| Formula | Space group | System | Method | Remark | Result | experiment |
|---|---|---|---|---|---|---|
| Na3As-type Na3Sb | - | (0001)-oriented surface, 4.7 Å film | HSE06 | - | calculated band gap Eg 1.11 eV | bulk Na3Sb (α, P63/mmc): band gap = 1.1 eV |
| γ-GaSe | - | neutral Se vacancy (V_Se) (site 1 of 2), under -1.5% of biaxial strain in the (0001) plane, 28-atom cell, Se-rich | r²SCAN+D3(BJ) | doubtful: it includes the strain energy of another functional's geometry | E_form 2.99 eV | - |
| MnP-type NiSi | Pnma | (100) surface, 5.1 Å film | PBE | - | work function Φ 4.80 eV | NiSi (Pnma): work function = 4.82 eV |
| Tl2O | R-3m | atomically thin sheet, 4 layers | rVV10 | - | EA 4.03 eV | - |
| Na4Zn3HgAs4 | I-42m | - | PBEsol | - | Hill shear modulus 18.91 GPa; modulus of elasticity (Hill average) 49.12 GPa; maximum zone-centre vibrational frequency of the computational cell 210.0 cm^-1; formation energy referenced to the P4/nmm phases of NaZnAs and NaHgAs 9.609 meV atom⁻¹; Poisson's ratio from the Hill-averaged bulk and shear moduli 0.298; isotropic aggregate VP 3.543 km/s | - |
| Co2NiSi6 | P-3m1 | (11-20)-oriented surface, 5.6 Å film | LDA | - | surface energy per unit area 1.97 J/m2 | - |
| MoCoSi | F-43m | (110)-oriented surface, 9.8 Å film | PBEsol | - | work function Φ 4.74 eV | - |
| BiSbP2O10 | P-1 | - | PBEsol | - | electron band mass 1.23 m_0 | - |
| TiTaSi4 | Amm2 | neutral Si vacancy (V_Si) (site 3 of 4), 30-atom cell | PBE | - | mean density of states in a window of roughly ±0.4 eV centred on EF 0.314 states/eV per atom | - |
| Fe3Co2Pt | P4/mmm | (110) surface, 7.8 Å film | PBE | - | work function Φ 4.83 eV | - |
| CdZn4S4Te | R3m | (010)-oriented surface, 8.0 Å film | PBE | - | VBM depth below vacuum 5.55 eV | - |
| Mg2ZnCl6 | C2/m | sheet, 1 layer | PBE+D3 | - | VBM depth below vacuum 7.90 eV | - |